DFT results

With r2SCAN+rVV10, we obtain for antipolar orthorhombic (Pbca) Hf0.5Zr0.5O2 with In on 6.25% of the cation sites and Ta on 6.25% of the cation sites (stress-free, one quasi-random Hf14Zr14In2Ta2O64 cell) (remark: not checked against measurements) an energy relative to the polar o-phase (Pca2_1) of -15.2 meV per formula unit.
Calculations on charge-compensated Al-doped tetragonal Hf₀.₅Zr₀.₅O₂ (P42/nmc) with Al on 18.8% of cation sites and vacancies on 4.69% of O sites (zero stress, one Hf₁₃Zr₁₃Al₆O₆₁ special quasirandom structure (SQS)) with r2SCAN+rVV10 (remark: this method missed its lab check; the tetragonal cell is distorted, and is tetragonal only on average) yield an energy relative to the polar o-phase (Pca2_1) of -72.4 meV per formula unit.
Calculations on tetragonal (P42/nmc) ZrO2 with Y on 6.25% of the cation sites and Ta on 6.25% of the cation sites (stress-free, one quasi-random Zr28Y2Ta2O64 cell) with DFT (r2SCAN) (remark: the same calculation in r2SCAN+rVV10 missed its lab check) yield an energy relative to the polar o-phase (Pca2_1) of 19.5 meV per formula unit.
With DFT (LDA), we obtain for t-phase (P42/nmc) ZrO₂ with Y and Ti dopants on 12.5% and 6.25% of the cation sites and compensating vacancies on 3.12% of the O sublattice (zero stress, one Zr₂₆Y₄Ti₂O₆₂ special quasirandom structure (SQS)) (remark: the same calculation in r2SCAN+rVV10 missed its lab check; the polar phase is strongly distorted) an energy relative to the polar o-phase (Pca2_1) of -44.3 meV per formula unit.
With DFT (r2SCAN), we obtain for lanthanum and titanium co-doped monoclinic ZrO₂ (P21/c) on 12.5% and 6.25% of cation sites respectively, with 3.12% of O sites vacant for charge compensation (zero stress, one Zr₂₆La₄Ti₂O₆₂ special quasirandom structure (SQS)) (remark: not checked against measurements; the polar phase is strongly distorted) an energy relative to the polar o-phase (Pca2_1) of -11.6 meV per formula unit.
With r2SCAN+rVV10, we obtain for antipolar orthorhombic Pbca Hf₀.₅Zr₀.₅O₂ with a dysprosium cation fraction of 12.5% and a compensating oxygen-vacancy concentration of 3.12% of O sites (zero stress, one Hf₁₄Zr₁₄Dy₄O₆₂ special quasirandom structure (SQS)) (remark: not checked against measurements) an energy relative to the polar o-phase (Pca2_1) of -2.0 meV per formula unit.
With DFT (PBEsol), we obtain for monoclinic (P21/c) HfO2 with Sn on 3.12% of the cation sites and uncompensated vacancies on 3.12% of the O sites (stress-free, one quasi-random Hf31SnO62 cell) (remark: not checked against measurements) an energy relative to the polar o-phase (Pca2_1) of -63.4 meV per formula unit.
With r2SCAN+rVV10, we obtain for tetragonal (P42/nmc) ZrO2 with Pb on 9.38% of the cation sites and compensating vacancies on 4.69% of the O sites (stress-free, one quasi-random Zr29Pb3O61 cell) (remark: this method missed its lab check; the tetragonal cell is distorted, and is tetragonal only on average) an energy relative to the polar o-phase (Pca2_1) of -25.7 meV per formula unit.
With DFT (LDA), we obtain for antipolar orthorhombic Pbca HfO₂ with an yttrium cation fraction of 12.5% and a compensating oxygen-vacancy concentration of 3.12% of O sites (zero stress, one Hf₂₈Y₄O₆₂ special quasirandom structure (SQS)) (remark: not checked against measurements) an energy relative to the polar o-phase (Pca2_1) of -3.0 meV per formula unit.
Calculations on monoclinic P21/c Hf₀.₅Zr₀.₅O₂ with 3.12% cation-site Mg doping and 1.56% of O sites vacant for charge compensation (zero stress, one Zr₁₆Hf₁₅MgO₆₃ special quasirandom structure (SQS)) with DFT (LDA) (remark: not checked against measurements) yield an energy relative to the polar o-phase (Pca2_1) of -42.3 meV per formula unit.
With DFT (LDA), we obtain for tetragonal (P42/nmc) Hf0.5Zr0.5O2 with La on 12.5% of the cation sites, Si on 6.25% of the cation sites and compensating vacancies on 3.12% of the O sites (stress-free, one quasi-random Hf13Zr13La4Si2O62 cell) (remark: the same calculation in r2SCAN+rVV10 missed its lab check; the tetragonal cell is distorted, and is tetragonal only on average) an energy relative to the polar o-phase (Pca2_1) of -62.7 meV per formula unit.
Calculations on antipolar Pbca Hf₀.₅Zr₀.₅O₂ co-doped with 3.12% La and 3.12% Ga on the cation sublattice and charge-compensated by 1.56% vacancies on the O sublattice (zero stress, one Hf₁₅Zr₁₅LaGaO₆₃ special quasirandom structure (SQS)) with DFT (LDA) (remark: not checked against measurements) yield an energy relative to the polar o-phase (Pca2_1) of -18.0 meV per formula unit.